Calculations on a neutral germanium interstitial in SrGeN<sub>2</sub> (P2<sub>1</sub>/c) (32-atom cell, from the pure elements) with WC (remark: doubtful: it includes the strain energy of another functional's geometry) yield a defect formation energy of 3.84 eV. Calculations on neutral palladium on the indium site in InPd<sub>2</sub>La<sub>2</sub> (P4/mbm) (30-atom cell, from the pure elements) with DFT-r2SCAN yield a defect formation energy of 0.50 eV. Calculations on a neutral ruthenium monovacancy (site 1 of 2) in PdRu<sub>4</sub>Ti<sub>5</sub> (P4/mmm) (40-atom cell, from the pure elements) with DFT-PBEsol yield a defect formation energy of 2.78 eV. Calculations on a neutral O vacancy in Ba2CuO2F2 (I4/mmm) (35-atom cell, from the pure elements) with DFT-HSE06 (remark: doubtful: it includes the strain energy of another functional's geometry) yield a defect formation energy of 1.77 eV. Calculations on a neutral Hf vacancy in a sheet of Hf2ZrS2Se4 (27-atom cell, from the pure elements) with DFT-PBEsol (remark: doubtful: the cell, or its vacuum, may be too small for this result) yield a defect formation energy of 7.25 eV. With DFT-HSE06, we obtain for a neutral sulfur interstitial in ZrSc<sub>6</sub>S<sub>8</sub> (Fm-3m) (30-atom cell, from the pure elements) (remark: doubtful: it includes the strain energy of another functional's geometry) a defect formation energy of 2.11 eV. Calculations on a neutral carbon monovacancy (site 4 of 5) in WNb<sub>3</sub>HfC<sub>5</sub> (R3m) (40-atom cell, from the pure elements) with OFR2 (remark: doubtful: it includes the strain energy of another functional's geometry) yield a defect formation energy of -0.12 eV. With DFT (LDA), we obtain for a neutral potassium interstitial in potassium hexabromoiridate(IV) (Fm-3m) (36-atom cell, from the pure elements) (remark: doubtful: it includes the strain energy of another functional's geometry) a defect formation energy of -3.25 eV. Calculations on neutral phosphorus on the manganese site (site 2 of 2) in Mn<sub>2</sub>PAs (Pmn2<sub>1</sub>) (32-atom cell, from the pure elements) with DFT-r2SCAN (remark: doubtful: it includes the strain energy of another functional's geometry) yield a defect formation energy of 3.81 eV. With DFT-r2SCAN, we obtain for a neutral scandium monovacancy (site 2 of 3) in Pt<sub>4</sub>Sc<sub>5</sub>Mg (P4/mmm) (40-atom cell, from the pure elements) (remark: doubtful: a label or description may not fit the structure that was computed) a defect formation energy of 1.91 eV. With BEEF-vdW, we obtain for a neutral aluminum monovacancy (10-fold site) in Al<sub>9</sub>Ru<sub>2</sub>Y<sub>3</sub> (Immm) (42-atom cell, from the pure elements) (remark: doubtful: it includes the strain energy of another functional's geometry) a defect formation energy of 2.01 eV. With DFT-PBEsol, we obtain for a neutral germanium monovacancy in InLa<sub>2</sub>Ge (Amm2) (28-atom cell, from the pure elements) a defect formation energy of 2.74 eV. With r2SCAN+D3(BJ)-ATM, we obtain for neutral rhodium on the vanadium site in Rh<sub>5</sub>VMg<sub>2</sub>B<sub>2</sub> (P4/mbm) (40-atom cell, from the pure elements) (remark: doubtful: it includes the strain energy of another functional's geometry) a defect formation energy of 1.25 eV. With MACE-MPA-0 (machine-learned potential), we obtain for a neutral boron monovacancy (site 2 of 3) in W<sub>3</sub>Ta<sub>3</sub>B<sub>4</sub> (C2) (30-atom cell, from the pure elements) a defect formation energy of 2.24 eV. With DFT-r2SCAN, we obtain for neutral hydrogen in an interstitial position in NbCaSi<sub>2</sub>O<sub>7</sub> (C2) (33-atom cell, from the pure elements) a defect formation energy of 0.22 eV. With DFT-HSE06, we obtain for neutral tin on the selenium site in SnLaSe (I4/mmm) (30-atom cell, from the pure elements) (remark: doubtful: it includes the strain energy of another functional's geometry) a defect formation energy of 1.75 eV.